formula & space group & system & functional & effective mass of electrons [m₀] & experiment \\
\hline
tetragonal Mg$_{2}$SnSiAs$_{4}$ & I$\bar{4}$ & under biaxial strain of -2% in the (100) plane & LDA & 0.13 & - \\
orthorhombic Sc$_{2}$S$_{2}$Se & Immm & [001], [100] shear strain component = +3% & PBEsol & 0.42 & - \\
24R-carborundum & - & - & r2SCAN & 0.46 & SiC (phase not stated): electron mass 0.6 m_e (mean value) \\
tetragonal C3A (Ca$_{3}$Al$_{2}$O$_{6}$) & I4/mmm & - & HSE06 & 0.56 & - \\